First-principles data

Formula, Space group, System, Theory, Remark, Result
Al1 Li1 S4 Si1, "I-4, tetragonal", -, r²SCAN+rVV10, -, G 20 GPa; elastic modulus (E) 51 GPa
Mg1 O2 Sr1, "Pnma, orthorhombic", -, r²SCAN, -, volumetric mass density 4.33 g cm⁻³; formation energy with respect to competing phases 104 meV per atom; cohesive energy of the solid 5.17 eV/atom
Fe1 O4 Pr1, "P21/c, monoclinic", -, r²SCANh, 4f moments left out, magnetization M 0.0 μB per atom
SrTi(BO3)2, R-3, -, "an optimally tuned hybrid (PBE-based, with a spin-orbit correction)", -, calculated lowest direct band gap minus fundamental band gap from the optimally tuned hybrid 0.12 eV
Ca1 Hg1 Po2, "R-3m, rhombohedral", -, r²SCAN+rVV10, -, volumetric mass density 8.33 g cm⁻³; formation energy with respect to competing phases 186 meV per atom; cohesive energy of the solid 2.62 eV/atom; total density of states (TDOS) at EF 0.14 per eV per atom
C3 Mo1 V2, "P-6m2, hexagonal", -, r²SCAN, -, formation energy -0.3 eV/atom
Bi1 N1 Se2 Th1, "P4/nmm, tetragonal", -, HSE, -, formation energy -1.2 eV/atom
Al1 Co1 O3, "R3c, rhombohedral", -, r²SCAN, -, volumetric mass density 5.24 g cm⁻³; formation energy with respect to competing phases 12 meV per atom; cohesive energy of the solid 5.67 eV/atom
Ge3SiO8, P21/c, -, r²SCAN, -, cohesive energy of the solid 5.28 eV/atom
InGa3Al4I16, P2, -, HSEsol, -, mean atomic volume 39 A^3/atom
Mg7SiN6, Ibam, (010) surface, r²SCAN, -, surface energy γ 1.7 J m⁻²
D019 Co3Pt, P63/mmc, -, r²SCAN, -, G 97 GPa; elastic modulus (E) 256 GPa
Cs2 Pb1 Zn1, "P63/mmc, hexagonal", -, HSE, -, calculated band gap 0.0 eV
Si3B3O9N, R32, -, "r²SCAN, static, by perturbation theory", -, max. static d_eff (all polarizations parallel) 0.75 pm/V; powder-averaged static SHG coefficient 0.51 pm/V
Hf2 O6 Sn1, "P21/c, monoclinic", -, r²SCAN, -, magnetization M 0.0 μB per atom
Rb2Se5, P212121, -, r²SCAN+rVV10, -, formation energy -0.7 eV/atom
Na2MgTe2, Cmc21, -, r²SCAN, -, G 12 GPa; elastic modulus (E) 30 GPa
Ba2RuC18H18Cl6, "P-3, trigonal", -, HSE, -, calculated minimum direct band gap 3.41 eV; calculated Eg^SOC 3.29 eV
Ag1 Ba1 La1 O2, "Cmcm, orthorhombic", -, TASK, -, calculated band gap 1.6 eV
Au1 Hg2, "I4/mcm, tetragonal", (310) facet, r²SCAN, -, workfunction 4.4 eV
As1 P2 Ru3 Ti3, "P-62m, hexagonal", -, r²SCAN+rVV10, -, G 108 GPa; elastic modulus (E) 280 GPa
Ba3 K1 Nb2 O12 Zr2, "P-4m2, tetragonal", -, r²SCAN, -, "root mean square Fermi velocity 4.24 10⁵ m/s; ωp,a 2.55 eV; Drude plasma frequency for E ∥ b 2.55 eV; plasma frequency ωp along c 2.51 eV"
Fe4 S2 Sb5 Sr2 Ta3 Ti2, "I-4m2, tetragonal", -, r²SCAN, -, maximum local magnetic moment 0.93 μ_B; magnetisation μ0M 0.00 T; absolute spin polarisation at the Fermi level 0.00 %
La1 Lu3 Te6, "C2/m, monoclinic", temperature: 300, Boltzmann equation in r²SCAN, -, "average lattice thermal conductivity at room temperature from the Boltzmann transport equation with r2SCAN 2.29 W/m·K; lowest principal lattice thermal conductivity at room temperature from the phonon Boltzmann equation with r2SCAN force constants 1.73 W/m·K; lattice thermal conductivity anisotropy ratio κ_max/κ_min at room temperature (BTE, r2SCAN) 1.60; mean phonon Γ/ω at room temperature (r2SCAN BTE) 1.20 %; off-diagonal fraction κOD/κL at room temperature (BTE, r2SCAN) 4.00 %"